GGA-PBE gives rhombohedral Li5NCl2 in R-3m (remark: without LO-TO splitting) a highest-frequency Γ mode without LO–TO splitting of 635 1/cm.